Calculated properties

Compound & Space group & System & Theory & Remark & Formation energy [eV] \\
\hline
barium iron tin oxide (Ba$_{3}$FeSn$_{2}$O$_{9}$) & P$\bar{3}$m1 & neutral native oxygen interstitial (O$_{\mathrm{i}}$), supercell size: 30 atoms, reference: pure elements & vdW-DF-cx & doubtful: it includes the strain energy of another functional's geometry & 1.52 \\
CaPt2B2C & I4/mmm & neutral Pt interstitial, 30-atom cell, from the pure elements & SOGGA & doubtful: it includes the strain energy of another functional's geometry & 2.58 \\
ordered LiIn$_{0.5}$Al$_{0.5}$Se$_{2}$ & I$\bar{4}$2m & neutral antisite aluminum on the indium sublattice (Al$_{\mathrm{In}}$), supercell size: 40 atoms, reference: pure elements & PBEsol & - & -0.74 \\
WSi4C5 & R3m & neutral O interstitial, 40-atom cell, from the pure elements & r2SCAN & - & -0.75 \\